Ca2FePdO6 (space group C2/m) by r2SCAN+U -> field gradient Vzz (Ca) -2.74 ×10²¹ V/m², field gradient's asymmetry (Ca) 0.48, quadrupole coupling size (Ca) 2.70 MHz, highest NQR line (Ca) 0.566 MHz, field gradient Vzz (Fe) -1.10 ×10²¹ V/m², field gradient's asymmetry (Fe) 0.37